Calculated properties

the second intermediate in the aqueous cleavage of the Si-Sb bond of SiF3-SbH2 (a cluster model of antimony-doped silicon) by HF, 3 further explicit waters, etchant at 1 mol/L, associative path; at this point: adduct by ωB97M-V/SMD//B3LYP-D4 => Wiberg bond order (WBO) of the silicon–antimony bond to the leaving group 0.80, IAO charge on the central Si atom 1.69 e, IAO charge on the leaving Sb -0.04 e, WBI of the newly formed Si–O bond 0.32